First-principles data

F solute at the Σ3 (112)[1-10] STGB in fcc Al, 0.78 nm² per solute atom
functional: PBEsol
remark: the same calculation in r2SCAN missed its lab check
minimum segregation energy over all sites, relative to a substitutional site in bulk Al (negative if bound): -0.45 eV